Computed values

5-layer stack of WSe2 in AbA BcB CbC AcA CaC stacking, site letters run upward through the stack, cations lowercase and anions uppercase
functional: HSE06 on r²SCAN+rVV10 geometries
remark: not checked against measurements
valence band maximum relative to the vacuum above (at Γ): -5.211 eV
share of the valence band maximum on layer 1 from the bottom: 6 %
share of the valence band maximum on layer 2 from the bottom: 31 %
share of the valence band maximum on layer 3 from the bottom: 40 %
share of the valence band maximum on layer 4 from the bottom: 20 %
share of the valence band maximum on layer 5 from the bottom: 3 %

7-layer WS₂ slab with the stacking sequence AbA-BcB-CaC-AbA-BcB-CaC-AbA, site letters run upward through the stack, cations lowercase and anions uppercase
functional: rev-vdW-DF2
remark: not checked against measurements
valence band maximum relative to the vacuum above: -5.454 eV
conduction band minimum relative to the vacuum above: -4.541 eV